Task: estimate the HSE06-D3(BJ)//r2SCAN+rVV10 with a CCSD(T) cluster correction result for the etch step (*Ge)GeH2Cl → *GeCl + GeH2(g) (GeH2 leaving) on Ge(111) with a monolayer of H (one on each outermost Ge atom) (1.25 nm² slab model) (remark: r2SCAN+rVV10 missed its lab check on desorption).
Answer: reaction energy for infinitely separated products 2.23 eV

Task: estimate the rev-vdW-DF2 with HSE06 band edges result for Cl on Se's site in MgZn7Se8 in F-43m (an ordered alloy, on the 16e site with 3 Zn + 1 Mg neighbours at a mean 2.47 Å, with the pure elements as reservoirs) (remark: not checked against measurements).
Answer: E_form (E_F at midgap) -0.50 eV and defect charge state q (E_F at midgap) 1 e

Task: estimate the transition-state theory on r2SCAN+rVV10 result for the reaction Zn-O + CH3OH → Zn-OCH3 + H-O of one molecule with one Zn-O bond in amorphous InGaZnO4 (at one 1.97 Å bond picked for a low transition state, with the attacked Zn bonded to 4 O, and the leaving O to 2 Zn and 2 In at angles of 84°, 113° and 166° to the bond) (remark: not checked against measurements; a learned potential made the glass; other bonds change too; the highest of 2 saddles; includes the molecule's move from another atom, where it may react more easily; rough, as the saddle's unstable mode wasn't resolved; a higher saddle may lie on the way; no tunnelling or back reaction).
Answer: log10 of the pre-exponential factor in s⁻¹ at 25 °C, including the zero-point contribution 12.1, log10 of the pre-exponential factor in s⁻¹ at 400 °C, including the zero-point contribution 12.5 and log10 of the pre-exponential factor in s⁻¹ at 900 °C, including the zero-point contribution 12.7

Task: estimate the r2SCAN + T-matrix and Boltzmann transport result for Cd replacing In (Cd_{In}) in cubic InAs in F-43m (-1 charge state, 1 × 10²⁰ defects per cm³, excluding phonon scattering by free carriers) (remark: this method missed its lab check on dopants that give free carriers; the defect's scattering is probably a little low; the host's gap nearly or wholly closes in this functional).
Answer: defect contribution to the mean phonon scattering rate at 0.5 THz 0.018 ns⁻¹, defect contribution to the mean phonon scattering rate at 1 THz 0.82 ns⁻¹, defect contribution to the mean phonon scattering rate at 1.5 THz 25 ns⁻¹ and defect contribution to the mean phonon scattering rate at 2 THz 19 ns⁻¹